[HSE06 on r2SCAN+rVV10 geometries] zinc blende GaN with Mg on 4.17% of the cation sites and Ti on 4.17% of the cation sites, stress-free, one quasi-random Ga44Mg2Ti2N48 cell (remark: this method missed its lab check): calculated energy band gap (counting any defect levels) = 2.93 eV
[HSE06] 4H-SiC, carbon–silicon divacancy, on the hexagonal site of Si and the quasi-cubic site of C, net spin 2 μB at charge 0 and 1 μB at charge -1, in a metastable form at charge -1 (remark: the spin is unsure; such barriers missed their lab check, and real ones can be far lower): Marcus barrier for electron capture in charge state 0 = 0.47 eV, non-radiative hole-capture barrier by Marcus theory, starting from charge state -1 = 2.04 eV